DFT results

Q: What does hybrid DFT (HSE06) give for NaFeP2O6F2 (space group P21/c)?
A: The theoretical band-gap energy is 4.08 eV.

Task: estimate the DFT (r2SCAN) result for Hf4FePd15 (space group P4/mmm).
Answer: theoretical band-gap energy 0.00 eV

Task: estimate the DFT (r2SCAN) result for La2RuInC (space group P4/mmm).
Answer: theoretical band-gap energy 0.00 eV

Q: What does DFT (r2SCAN) give for FeCo6Ga5 (space group Cmmm)?
A: The theoretical band-gap energy is 0.00 eV.

Q: What does hybrid DFT (HSE06) give for Na2AgUSe4 (space group P2/m)?
A: The theoretical band-gap energy is 0.40 eV.

Q: What does hybrid DFT (HSE06) give for SrMg2MoN4 (space group Pmn21)?
A: The theoretical band-gap energy is 3.97 eV.

Q: What does DFT (r2SCAN) give for TaNb2Pd8 (space group C2/m)?
A: The theoretical band-gap energy is 0.00 eV.

Q: What does DFT (r2SCAN) give for Ba5In2Sn (space group I4/mcm)?
A: The theoretical band-gap energy is 0.00 eV.

Q: What does r²SCAN+rVV10 give for RbK3In2Br6 (space group C2/m)?
A: The theoretical band-gap energy is 3.31 eV.

Task: estimate the hybrid DFT (HSE06) result for PaNbMoO6 (space group P-31c).
Answer: theoretical band-gap energy 1.12 eV

Q: What does hybrid DFT (HSE06) give for AcNp2O8 (space group C2/m)?
A: The theoretical band-gap energy is 0.36 eV.

Task: estimate the GW (G0W0 from r²SCAN) result for Lu3TaO7 (space group C2221).
Answer: theoretical band-gap energy 5.62 eV

Q: What does hybrid DFT (HSE06) give for La7YAl8O24 (space group Pm-3m)?
A: The theoretical band-gap energy is 4.79 eV.

Q: What does hybrid DFT (HSE06) give for LiAgF4 (space group C2/m)?
A: The theoretical band-gap energy is 2.91 eV.

Q: What does hybrid DFT (HSE06) give for SiSe (space group C2)?
A: The theoretical band-gap energy is 0.36 eV.

Task: estimate the hybrid DFT (HSE06) result for Ba2CmSbO6 (space group R-3).
Answer: theoretical band-gap energy 4.39 eV

Q: What does hybrid DFT (HSE06) give for orthorhombic V2O5 (space group Pmmn)?
A: The theoretical band-gap energy is 3.26 eV.
In experiments on V2O5 (Pmmn), the band gap is 2.3 eV.

Q: What does DFT (r2SCAN) give for BaCoGe3 (space group I4mm)?
A: The theoretical band-gap energy is 0.00 eV.

Q: What does hybrid DFT (HSE06) give for K3(B12H12)Br (space group R-3m)?
A: The theoretical band-gap energy is 6.18 eV.

Task: estimate the hybrid DFT (HSE06) result for Rb2AgCu2Cl6 (space group C2/m).
Answer: theoretical band-gap energy 0.00 eV

Task: estimate the hybrid DFT (HSE06) result for Ni2S3 (space group R-3).
Answer: theoretical band-gap energy 0.25 eV

Q: What does hybrid DFT (HSE06) give for GaW4S8 (space group F-43m)?
A: The theoretical band-gap energy is 0.46 eV.

Q: What does hybrid DFT (HSE06) give for Be4Si2O7(OH)2 (space group Cmc21)?
A: The theoretical band-gap energy is 7.82 eV.

Q: What does hybrid DFT (HSE06) give for YCuMg30O32 (space group P4/mmm)?
A: The theoretical band-gap energy is 3.36 eV.